Compound & System & Theory & Remark & Result \\
\hline
amorphous InGaZnO4 (cooled at 270 K/ps) & O atom (bonded to 4 In; to 4 In and 1 Zn without the defect; 3.49 Å from the defect) at interstitial H (charge -1; as H on metal; nearest metals Zn at 1.6 Å, Zn at 1.8 Å, In at 2.7 Å, Zn at 3.2 Å and Zn at 3.6 Å) & HSE06 on r2SCAN geometries & such values missed their lab check; a learned potential made the glass; the structure isn't a minimum in HSE06; usually not the lowest form at this charge & ¹⁷O C_Q 6.31 MHz \\
N$_2$ (one molecule) on hexagonal bilayer SiO$_2$ (free-standing, no defects) & transition-state structure for through-plane transport & HSE06-D3(BJ) on r2SCAN+rVV10 geometries & - & calculated Γ-point band gap (84-atom sheet supercell) 7.30 eV \\